DFT results

Task: estimate the spin-polarised G0W0@HSE06 result for Tl2NiMnO6 in No. 146 (start: HSE06).
Answer: separation between the conduction band edge and the lowest unoccupied d level in G₀W₀ starting from HSE06 1.05 eV